First-principles data

Within DFT (r2SCAN), GaHg$_{2}$AgSe$_{3}$S (Cm) is found to have a mean distance from Se to its 4 nearest neighbours of 2.611 Å and a mean distance from S to its 4 nearest neighbours of 2.503 Å. The (11-20) surface of BaLaTe2 (R-3m) (9.3 Å film) was studied in DFT (PBEsol), where its surface energy equals 0.7 J/m². The point defect C$_\text{O}$ in antiperovskite SnCa$_{3}$O (1-in-8 replacement) was studied in TM (remark: doubtful: it includes the strain energy of another functional's geometry), where its substitution energy equals 7.5 eV. The point defect In$_\text{Al}$ in AlCuY (P31m) (1-in-9 replacement) was studied in r2SCAN+SOC, where its density of states within about 0.4 eV of the Fermi level equals 0.534 states/eV per atom. A (010) surface slab of Cu$_{2}$NiTi (about 8 Å thick, orientation given in the ordered crystal's axes, with cobalt in place of the outermost copper) was studied in DFT (r2SCAN) (remark: doubtful), where its work function equals 4.2 eV. The point defect Ti$_\text{Bi}$ (site 2 of 2) in Bi$_{4}$CuTe$_{7}$ (P$\bar{3}$m1) (1-in-12 replacement) was studied in r2SCAN+rVV10+SOC, where its density of states within about 0.4 eV of the Fermi level equals 0.460 states/eV per atom. Within DFT (PBEsol), a (010)-oriented surface of TcBa$_{3}$O$_{6}$ (C2/m) (9.0 Å thick) is found to have a work function of 3.0 eV. Within HSE03, antiperovskite MgCo3C (Pm-3m) is found to have a density of states within about 0.4 eV of the Fermi level of 0.539 states/eV per atom, a spin polarisation near the Fermi level of -75.67 % and a largest spin moment on one atom of 1.914 μB. The neutral point defect Li$_\text{i}$ in SnSrLi$_{2}$Se$_{4}$ (I$\bar{4}$2m) (pure-element reservoirs, 32-atom supercell) was studied in rev-vdW-DF2 (remark: doubtful: it includes the strain energy of another functional's geometry), where its defect formation energy equals -0.2 eV. The neutral point defect V$_\text{Ta}$ (site 3 of 3) in Mo$_{6}$Ta$_{5}$Zr (C2/m) (pure-element reservoirs, 24-atom supercell) was studied in vdW-DF3-opt1 (remark: doubtful: it includes the strain energy of another functional's geometry), where its defect formation energy equals 4.9 eV. The (100) surface of La2ScGe2 (P4/mbm) (11.2 Å film) was studied in DFT (PBEsol), where its surface energy equals 1.3 J/m². A (11$\bar{2}$0)-oriented surface of Cu$_{4}$NaS$_{4}$ (P$\bar{3}$m1) (5.6 Å thick) was studied in DFT (PBEsol), where its density of states within about 0.2 eV of the Fermi level equals 0.324 states/eV per atom. Within DFT (PBEsol), Ag$_{2}$Ni$_{3}$CoSb$_{8}$ (Cm) is found to have a density of 8.187 g/cm³, a mean distance to the nearest neighbour of 2.603 Å, a lattice constant a of 20.25 Å, a lattice constant b of 4.073 Å, a lattice constant c of 7.060 Å and a β of the conventional cell of 96.83 °. AlInAsSb (R3m) was studied in hybrid DFT (HSE06), where its calculated smallest direct gap equals 0.343 eV. Within DFT (r2SCAN), Ni$_{2}$Ru$_{2}$Mo (I4mm) is found to have a lattice constant a of 2.629 Å and a lattice constant c of 18.44 Å. Within DFT (LDA), Bi$_{4}$Pd$_{3}$CaBa$_{2}$ (P$\bar{4}$m2) is found to have a density of states within about 0.4 eV of the Fermi level of 0.475 states/eV per atom.